DFT results

Crystal, Space group, Functional, Result
TlZnCl3, "Pnma, #62", hybrid DFT (HSE06), theoretical least direct gap 4.47 eV
"SnS, doped with 10^18.35 cm⁻³ Na, grown at 380 °C with anion share 1", -, r2SCAN, log10 of the holes per cm³ 19.73; acceptor level 0.00141 eV; log10 of the solubility per cm³ 20.27; supersaturation -0.368 eV
"Al2O3: α-Al2O3 with 1 C, 1 N and 1 H added, and 1 Al removed, in charge state −1, structure df060c", -, DFT (r2SCAN), energy from the start -8.85 eV
Cs2HgF4, I4/mmm, DFT (r2SCAN), mean electron mass 0.65 electron masses
CaNi3, "R-3m, #166", DFT (r2SCAN), volume 14.2 Å³ per atom
potassium aluminum molybdate (KAlMo2O8), "P-3m1, #164", DFT (r2SCAN), net moment 0.00 μB per atom
Ra2ZnN2 (110) surface, "I4/mmm, #139", r2SCAN+rVV10, ionisation energy by the slab's functional 2.63 eV; electron affinity by the slab's functional 2.04 eV
ZrTiCo2, "Fm-3m, #225", DFT (r2SCAN), largest atomic moment 1.47 μB; magnetisation 0.36 T; size of the spin polarisation at Fermi level 54 %; lead of parallel spins over the best other order 22 meV per magnetic atom